Computed values

Task: estimate the rev-vdW-DF2 result for the reaction Co(acac)2* → Co(acac)* + acac* on Si-terminated CoSi2(111) precovered with 4.7 I per nm² (1.49 nm² cell, acac: acetylacetonate) (remark: getting through the layer probably has a higher barrier).
Answer: TS Co···O distance (bond cleavage) 2.68 Å, transition-state imaginary-mode wavenumber with immobile slab atoms, sign dropped 33 1/cm, q_Bader(ads) at the TS -1.07 e and ZPE(TS) − ZPE(reactant state) -0.07 eV